SnCuO2 (P4mm), sheet, 1 layer / LDA (remark: doubtful) / work function: 5.38 eV
CoTe2, (010) slab, about 9 Å thick, with Se for the outermost Te / PBE / work function: 5.00 eV